LaIrGa5 (P4/mmm) | DFT (PBEsol) | elastic constant C33 172.8 GPa | elastic constant C44 58.97 GPa | ν_VRH 0.251 | longitudinal acoustic velocity (polycrystalline average) 4.518 km s⁻¹ | speed of sound (shear waves, polycrystal) 2.605 km s⁻¹ | Debye temperature from elastic constants 322.5 K